Al2CS (R-3m), neutral S-on-Al antisite, 28-atom cell by PBEsol -> mean outward shift of the defect site's first shell of neighbours -0.160 Å, largest shift of a host atom 0.165 Å
MgZnSiO4 (Imma), neutral Si-on-Zn antisite, 28-atom cell by PBE -> mean outward shift of the defect site's first shell of neighbours 0.151 Å, largest shift of a host atom 2.203 Å